B2GP-PLYP-D3(BJ)//ωB97X-D3(BJ) run on the gas-phase dissociation InMe2(OSiMe3) → InMe(OSiMe3) + CH3 (remark: not checked against measurements) finished: dissociation energy at 0 K = 2.56 eV
ωB97M-V//ωB97X-D3(BJ) run on the gas-phase dissociation AsHBr → AsH + Br (remark: not checked against measurements) finished: dissociation energy at 0 K = 2.55 eV
r2SCAN-D4//ωB97X-D3(BJ) run on gas-phase dissociation InCl2(dmp) → InCl(dmp) + Cl, dmp: 3-dimethylaminopropyl (remark: not checked against measurements) finished: dissociation energy at 0 K = 4.14 eV
ωB97M-V//ωB97X-D3(BJ) run on gas-phase dissociation Mo(NCMe) → Mo + MeCN, NCMe: acetonitrile (remark: not checked against measurements) finished: dissociation energy at 0 K = 0.58 eV